rhombohedral Sn2AsPS6 in R3
functional: HSE06
remark: doubtful: it includes the strain energy of another functional's geometry
energy of mixing from SnPS3 and SnAsS3 in the R-3 structure: 0.601 meV/atom